DFT results

We ran DFT-PBEsol on a (1 1 0) slab of tetragonal Y3Te2Se (I4/mmm) (5.9 Å thick layer) and found that its average DOS within approximately ±0.2 eV of the Fermi level is 0.453 states/eV per atom.
When Sr2TcO4 (I4/mmm) is calculated with DFT (LDA), the average DOS within approximately ±0.2 eV of the Fermi level is 0.318 states/eV per atom.
When a (11-20) slab of rhombohedral GeSi6C (R3m) (7.4 Å thick layer) is calculated with DFT-r2SCAN, the average DOS within approximately ±0.2 eV of the Fermi level is 0.191 states/eV per atom.
We ran DFT (LDA) on a (1 1 0) slab of tetragonal Al4NiIrRu4 (P4mm) (8.3 Å thick layer) and found that its average DOS within approximately ±0.2 eV of the Fermi level is 0.980 states/eV per atom.
When a (111)-oriented film of Pb3Yb (about 8 Å thick, with tin in place of the outermost lead) is calculated with HISS, the average DOS within approximately ±0.2 eV of the Fermi level is 0.479 states/eV per atom.
We ran DFT (LDA) on a (1 0 0) slab of tetragonal Ni2Zr2Sc (P4/mbm) (7.3 Å thick layer) and found that its average DOS within approximately ±0.2 eV of the Fermi level is 1.050 states/eV per atom.
When tetragonal Ag4Au4Pd (I4/mmm) is calculated with HSEsol, the average DOS within approximately ±0.2 eV of the Fermi level is 0.207 states/eV per atom.
When a (1 0 0) slab of tetragonal TaGeSb (P4/nmm) (5.6 Å thick layer) is calculated with DFT-r2SCAN, the average DOS within approximately ±0.2 eV of the Fermi level is 0.828 states/eV per atom.